Simulation summary

Q: What does r2SCAN give for substitutional P on the Si site adjacent to substitutional Al on the Si site in Si₂N₂O (space group Cmc2₁, no. 36) (minimum-energy configuration at every charge state) (remark: the pair may not be bound; not checked against measurements)?
A: The transition level (2−/0) above E_v is 4.65 eV, the rate of change with pressure of E_T − E_V for the (0/-2) level is 51 meV/GPa and the pressure coefficient of the depth of the (0/-2) charge transition level below the conduction band edge is 15 meV/GPa.

Task: estimate the r2SCAN+rVV10 with HSE06 band edges result for substitutional Ag on the As site in alpha-As₂Te₃ (space group C2/m, no. 12) (Wyckoff letter i, multiplicity 4, bonded to 6 Te, mean bond length 2.87 Å) (remark: spin-orbit coupling matters here, and is left out; less sure for a partly filled d or f shell; this method missed its lab check).
Answer: double acceptor level (2−/−) above E_v 0.42 eV and double acceptor level (2−/−) below E_c 0.34 eV

Task: estimate the r2SCAN result for a C vacancy adjacent to a Si-on-C antisite in 4H-SiC (space group P6₃mc, no. 186) (minimum-energy configuration at every charge state) (remark: not checked against measurements).
Answer: double donor level (+/2+) above E_v 0.84 eV, rate of change with pressure of E_T − E_V for the (+2/+1) level -7 meV/GPa and pressure coefficient of the depth of the (+2/+1) charge transition level below the conduction band edge 9 meV/GPa

Task: estimate the HSE06 result for Ge on C's site next to Mg on C's site in C (space group Fd-3m) (net spin 1 μB at charge +1 and 0 μB at charge 0) (remark: it has rearranged away from the named sites).
Answer: donor level (0/+) above E_v 0.49 eV and donor level (0/+) below E_c 4.80 eV

Q: What does HSE06 give for H in an interstitial position adjacent to substitutional C on the Si site in α-quartz SiO₂ (spin magnetic moments of 0 and 1 μB in charge states +1 and 0, respectively, metastable in charge state +1) (remark: it has rearranged away from the named sites; one charge is never the lowest (negative U))?
A: The donor level (0/+) above E_v is 4.96 eV and the donor level (0/+) below E_c is 2.86 eV.

Q: What does r2SCAN give for Mo in an interstitial position in sapphire (Al₂O₃) (N↑ − N↓ equivalent to 2 μB at q = +2 and 1 μB at q = +1) (remark: this method missed its lab check)?
A: The double donor level (+/2+) above E_v is 4.38 eV and the double donor level (+/2+) below E_c is 2.77 eV.

Q: What does r2SCAN give for a substitutional Pt dopant adjacent to a substitutional C dopant in Si (minimum-energy configuration at every charge state)?
A: The acceptor level (−/0) above E_v is 0.74 eV, the rate of change with pressure of E_T − E_V for the (0/-1) level is 1 meV/GPa and the pressure coefficient of the depth of the (0/-1) charge transition level below the conduction band edge is -19 meV/GPa.

Task: estimate the r2SCAN+rVV10 with HSE06 band edges + a hydrogenic model with r2SCAN's band mass result for interstitial Mg in rhombohedral Bi2Se3 (space group R-3m) (remark: a lower state may be missing; spin-orbit coupling matters here, and is left out; this method missed its lab check).
Answer: double donor level (+/2+) above E_v 0.80 eV, double donor level (+/2+) below E_c 0.00 eV, donor level (0/+) above E_v 0.81 eV and donor level (0/+) below E_c 0.00 eV